Compound	Symmetry	Case	Method	Nearest S–W separation [Å]	Nearest S–N separation [Å]	S offset from the closest perfect-lattice N position (a vacancy) [Å]	Distance from S to the nearest W vacancy [Å]
WN	Pm-3m	S trapped at a vacancy of W, S next to 3 W and 3 N, host N displaced off the lattice sites	r²SCAN	2.25	2.74	0.28	1.8